r2SCAN on r2SCAN+rVV10 geometries predicts that the adsorbed product of the step SiH3(NiPr2) → SiH3* + NiPr2* on clean InAs(110) slab (θ = 0.64 nm⁻²) (remark: the product may have lower forms) has a ΔVL on adsorption with respect to the adsorbate-free substrate of -0.13 eV.
r2SCAN on r2SCAN+rVV10 geometries predicts that intact adsorbed ClF3 on trimethylsilylated α-cristobalite SiO2(101) (2.4 OSiMe3/nm², 2.4 OH/nm²) (θ = 0.61 nm⁻²) (remark: one of several forms of this termination; at best metastable, as a reacted form is lower) has a ΔVL on adsorption with respect to the adsorbate-free substrate of 0.18 eV.
r2SCAN on r2SCAN+rVV10 geometries predicts that intact adsorbed CH2 on amorphous HfO2 with 6.7 OH groups/nm² (θ = 0.84 nm⁻²) (remark: one small patch, and a learned potential made the glass; at best metastable, as a reacted form is lower; a bond of the surface opens) has a ΔVL on adsorption with respect to the adsorbate-free substrate of 0.02 eV.
r2SCAN on r2SCAN+rVV10 geometries predicts that the adsorbed product of the step O-Ta(NtBu)(NEt2)2* + H2O → O-Ta(NtBu)(NEt2)(OH)* + HNEt2 (earlier: Ta(NtBu)(NEt2)3 binds at O-H and loses NEt2 as HNEt2) on amorphous Ta2O5 with 4.7 OH groups/nm² (θ = 0.79 nm⁻²) (remark: one small patch, and a learned potential made the glass; the surface is metastable, as it has a lower form; the product may have lower forms) has a ΔVL on adsorption with respect to the adsorbate-free substrate of -0.16 eV.